Task: estimate the r²SCAN+rVV10 result for rhombohedral Nb6GdCl18 (space group R-3).
Answer: shortest Nb–Cl bond length 2.44 Å and shortest Gd–Cl bond length 2.67 Å

Q: What does r2SCAN meta-GGA give for orthorhombic AuLuPbS3 (space group Cmcm)?
A: The shortest Au–S bond length is 2.31 Å, the shortest Lu–S bond length is 2.68 Å and the shortest Pb–S bond length is 2.80 Å.

Task: estimate the r2SCAN meta-GGA result for rhombohedral InBiO3 (space group R-3).
Answer: shortest In–O bond length 2.16 Å and shortest Bi–O bond length 2.31 Å

Task: estimate the r2SCAN meta-GGA result for cubic AgPd (space group Fd-3m).
Answer: minimum Ag–Ag interatomic distance 2.82 Å and minimum Pd–Pd interatomic distance 2.82 Å

Task: estimate the r²SCAN+rVV10 result for monoclinic TaFe2Te3 (space group P21/m).
Answer: minimum Fe–Fe interatomic distance 2.37 Å, shortest Fe–Te bond length 2.63 Å and shortest Ta–Te bond length 2.74 Å

Q: What does r2SCAN meta-GGA give for UAu2Si2 (space group P4/nmm)?
A: The shortest Au–Si bond length is 2.42 Å and the shortest U–Si bond length is 3.24 Å.

Q: What does r²SCAN+U give for monoclinic CoFeCm2O6 (space group P21/c)?
A: The shortest Co–O bond length is 1.94 Å, the shortest Fe–O bond length is 2.00 Å and the Cm–O nearest-neighbor distance is 2.33 Å.

Q: What does r2SCAN meta-GGA give for hexagonal Ga4YLa (space group P6/mmm)?
A: The minimum Ga–Ga interatomic distance is 2.44 Å, the shortest Y–Ga bond length is 3.19 Å and the shortest La–Ga bond length is 3.33 Å.

Q: What does r²SCAN+rVV10 give for BSeCl (space group C2/m)?
A: The shortest B–Cl bond length is 1.73 Å and the shortest B–Se bond length is 1.97 Å.

Q: What does r2SCAN meta-GGA give for Ag6AlSb (space group P4/mmm)?
A: The minimum Ag–Ag interatomic distance is 2.85 Å, the shortest Ag–Al bond length is 2.85 Å and the shortest Ag–Sb bond length is 2.92 Å.

Q: What does r²SCAN+rVV10 give for C5H11NO5 (space group Cc)?
A: The shortest H–O bond length is 0.98 Å, the shortest H–N bond length is 1.04 Å, the shortest C–H bond length is 1.09 Å and the shortest C–O bond length is 1.22 Å.

Task: estimate the r2SCAN meta-GGA result for monoclinic In2AgZr2 (space group C2/m).
Answer: shortest Ag–In bond length 2.91 Å, shortest Zr–Ag bond length 2.98 Å and shortest Zr–In bond length 3.04 Å